1. gaseous Mo(iPrCp)2, name: bis(isopropylcyclopentadienyl)molybdenum: G0W0@ωB97X-D3(BJ)//ωB97X-D3(BJ) (remark: not checked against measurements) IE of occupied level 7, numbered from the top with degenerate levels merged 9.1 eV, IE of occupied level 8, numbered from the top with degenerate levels merged 9.4 eV, IE of occupied level 9, numbered from the top with degenerate levels merged 9.6 eV, IE of occupied level 10, numbered from the top with degenerate levels merged 11.7 eV, IE of occupied level 11, numbered from the top with degenerate levels merged 11.8 eV, IE of occupied level 12, numbered from the top with degenerate levels merged 12.0 eV